Computed values

| Formula | Symmetry | System | Functional | Remark | Result |
|---|---|---|---|---|---|
| tetragonal ScPtAu₂ | P4/mmm, #123 | on the lattice of ScPtPd2 | HSE | - | near-Fermi-level density of states (DOS, window half-width ≈ 0.2 eV) 0.546 states/eV per atom; Fermi velocity averaged over the Fermi surface 4.226 10⁵ m/s |
| Ir3Pt4Cu | P4/mmm | - | HSE | - | bulk modulus 283 GPa |
| tetragonal CoFe₃Ni₄ | P4/mmm, #123 | - | SCAN+rVV10 | - | calculated band gap 0.00 eV |
| M-fergusonite LuNbO₄ | - | +1.5% biaxial strain in the (001) plane | GGA-PBEsol | - | E_onset (α = 10 μm⁻¹) 4.171 eV; optical reflectance for 589 nm light 16.45 %; n(589 nm) 2.365; optical extinction coefficient at a wavelength of 589 nm 0.000; n(193 nm) 2.643; optical extinction coefficient at a wavelength of 193 nm 0.915 |
| rhombohedral Fe₆AlSi | R3̄m, #166 | - | PET-OMat-S (machine-learned potential) | - | minimum optical phonon frequency ω_min at the Γ point (imaginary modes negative) 140.5 1/cm |
| monoclinic MnNiCu₅ | Cm, #8 | - | PET-OMat-S (machine-learned potential) | not the ground state | formation enthalpy 0.06 eV per atom |
| monoclinic NS | P2₁/c, #14 | - | vdW-DF2 | doubtful | hole effective mass (harmonic mean over directions) 2.215 m₀ |
| tetragonal Co₂NiAl₃ | P4/mmm, #123 | - | rev-vdW-DF2+SOC | - | near-Fermi-level density of states (DOS, window half-width ≈ 0.2 eV) 0.594 states/eV per atom |